reaction Rh(acac)(CO)2(g) + 1/2 SiH4(g) → Rh(s) + 1/2 SiH3OC(CH3)(CHC(CH3)(O))(g) + 2 CHCOH(g) + 1/2 CO2(g), acac: acetylacetonate; rev-vdW-DF2 (remark: this method missed its lab check, putting depositions too far uphill); ZPE-uncorrected reaction energy (electronic energies only): 4.83 eV; Gibbs reaction energy at 200 °C, all gases at 1 bar each: 3.51 eV; Gibbs reaction energy at 300 °C, all gases at 1 bar each: 3.25 eV; Gibbs reaction energy at 400 °C, all gases at 1 bar each: 2.99 eV
monoclinic P21/c ZrO2 doped with 3.12% Te on the cation sites, stress-free, one quasi-random Zr31TeO64 cell; HSE06 (remark: not checked against measurements); shortest pseudocubic lattice parameter: 5.159 Å; bpc (apc ≤ bpc ≤ cpc): 5.201 Å; largest pseudocubic lattice parameter: 5.336 Å
wurtzite GaN, Vac_Ga–Ge_Ga, charge +1, spin 3/2, about C1 symmetry, nucleus: Ga with 4 N at 1.93 to 1.94 Å, 3.89 Å from the atom with the most spin, mean of 3 alike; r²SCAN on HSE06 geometries (remark: the ground state is unsure; the isotropic part lacks core polarization; in a test radical the isotropic part was over 25% off the all-electron value); Fermi contact term for ⁶⁹Ga: -35.3 MHz; ⁶⁹Ga anisotropic hyperfine parameter b (A∥ = a + 2b): -0.31 MHz
clean InAs(110) surface, reaction Be (adatom) + In (top layer) → Be (top layer) + In (adatom) (an adatom's exchange into the top layer), 1.57 nm² cell; RPBE//r²SCAN+rVV10 (remark: not checked against measurements); reaction energy ΔE: -1.67 eV
protolytic elimination of H2 from AlH(CH3)2 + N2H4 to form Al(NH2NH)(CH3)2 in the gas phase; transition-state theory with Eckart tunneling on ωB97M-V//ωB97X-D3(BJ) (remark: this method missed its lab check on rates); log10 of the high-pressure-limit rate constant (cm³ molecule⁻¹ s⁻¹) at 100 °C: -14.9; log10 of the high-pressure-limit rate constant (cm³ molecule⁻¹ s⁻¹) at 200 °C: -14.7; log10 of the high-pressure-limit rate constant (cm³ molecule⁻¹ s⁻¹) at 300 °C: -14.6; log10 of the high-pressure-limit rate constant (cm³ molecule⁻¹ s⁻¹) at 400 °C: -14.4
O-site F dopant in amorphous InGaZnO (In/Ga/Zn = 2/3/1), at an O site originally bonded to In at 2.05 Å, In at 2.08 Å, In at 2.11 Å, Fermi level at the conduction band minimum, against ½F2 and ½O2; r2SCAN (remark: a learned potential made the glass; not checked against measurements; one site in one model; the ion has left its site, so it's more like an interstitial near a neutral vacancy); defect formation energy E^f[X^q] for q = -1: 0.66 eV
hydrolytic Si–N scission mediated by aqueous NH3 in a Si(NHSiH3)3-NH2 cluster representing silicon nitride, 3 further explicit waters, etchant at 1 mol/L, associative path; ωB97M-V/SMD//B3LYP-D4 (remark: this method missed its lab check); electronic energy of the entrance-channel complex relative to the separated-reactant asymptote: -42.3 kJ mol⁻¹; E_elec rel. to isolated reactants (TS1, Si-O formation/H transfer): -4.1 kJ mol⁻¹; electronic energy of the first intermediate (adduct) relative to the separated reactants: -25.6 kJ mol⁻¹; electronic energy of the second transition state (hydrogen transfer) with respect to the isolated reactants: -3.2 kJ mol⁻¹; E_elec rel. to isolated reactants (2nd intermediate, adduct): -68.6 kJ mol⁻¹; electronic energy of the third transition state (Si–N bond breaking) with respect to the separated reactants: -61.4 kJ mol⁻¹
InGaZnO4 (amorphous, quench rate = 3 K/ps), O atom (bonded to 2 In and 1 Ga at 1.85 to 2.16 Å), defect-free, quenched sample 2; r²SCAN with semicore states (remark: such values missed their lab check; a learned potential made the glass); ¹⁷O QCC (C_Q): -3.80 MHz
substrate-free HfO2 film with a thickness of 6 cation layers, cut parallel to the (010) plane of the polar Pca21 crystal, polar axis c, with 4 H2O taken up on each face per 26 Å² cell; HSE06 on r²SCAN+rVV10 geometries (remark: not checked against measurements; some molecules are loosely bound and turn easily; sensitive to the arrangement of H); magnitude of the vacuum-level offset between the two faces: 0.00 eV; IP − IP_bare (each from the bulk valence band edge and averaged over both faces): 0.08 eV
RuAl6 [Cmcm], r2SCAN structure, axes b < a < c; HSE06 + Boltzmann transport with a constant mean free path (remark: the same calculation in r2SCAN missed its lab check; so anisotropic that a polycrystal's value can lie far from the mean); apparent carrier concentration from the magnitude of the mean Hall coefficient at 295 K: 2.58 ×10²² cm⁻³; Hall mobility per nm of mean free path at 295 K: 0.967 cm2/V·s
W (110), bare, reaction Ta(NMe2)5 → Ta(NMe2)4* + NMe2* (Ta(NMe2)5 = pentakis(dimethylamido)tantalum) at a full inhibitor layer of butanethiol (bound by BuSH → C4H9* + S* + ½ H2; 2.7 per nm²), 1.48 nm² cell, gas at 10 Pa; transition-state theory on r²SCAN+rVV10 (remark: not checked against measurements; a product has no bond to the surface, and might desorb; an unconfirmed saddle; the inhibitors move aside, over an unknown barrier; the product can fall back, so it assumes a further step that takes 1 s; with estimated vibrations); log10(r_net / s⁻¹) per site at 150 °C, competing reactions neglected: -20.5; log10(r_net / s⁻¹) per site at 250 °C, competing reactions neglected: -19.4; log10(r_net / s⁻¹) per site at 350 °C, competing reactions neglected: -19.2
aqueous-phase Si–O bond scission in the SiO2 model cluster Si(OH)2F-OSiH3 by H2O with the assistance of ethylenediamine (EDA), 3 further explicit waters, etchant at 1 mol/L, associative path; ωB97M-V/C-PCM//B3LYP-D4 (remark: this method missed its lab check); Gibbs free energy of the reactant complex relative to the separated reactants at 25 °C: -3.2 kJ mol⁻¹; Gibbs free energy of the first transition state (Si-O bond formation and 2 H transfers) relative to the separated reactants at 25 °C: 36.2 kJ mol⁻¹; Gibbs free energy of the intermediate (adduct) relative to the separated reactants at 25 °C: -2.9 kJ mol⁻¹; Gibbs free energy change ΔG on going from the separated reactants to the second TS (Si–O scission) at 25 °C: 32.2 kJ mol⁻¹; free energy of the product complex with respect to the isolated reactants at 25 °C: 5.3 kJ mol⁻¹